interstitial hydrogen near the interface between GeO₂ and Ge(001) (2.5 Å from interface 2 into the Ge, q = +1: bonded to 1 O, q = -1: bonded to 1 Ge) was studied in TASK (remark: one site in one model; one charge is only metastable; includes a wider rearrangement of the stack; not converged with the cell's size; its depth differs with its charge; the same calculation in HSE06 missed its lab check), where its transition level above valence band of Ge (+1/0) equals -0.16 eV and its transition level above valence band of Ge (+1/-1) equals -0.09 eV.